S substituting for P (4-fold site) in RbZn4P3 (R-3m) (1 in 12) was studied in HSE06 hybrid DFT, where its computed E_LUMO − E_HOMO equals 0.000 eV.

orthorhombic Cd4S3Se (No. 47) was studied in r2SCAN+D4, where its heat of formation equals -0.74 eV atom⁻¹.

Within SCAN+rVV10, hexagonal NSi3Ta5 (No. 193) is found to have a density of states within about 0.4 eV of the Fermi energy of 0.349 states/eV per atom.

The (010) surface of Ge3SSeTe (Cm) (7.9 Å film) was studied in DFT (PBEsol), where its E_vac − E_CBM equals 4.12 eV.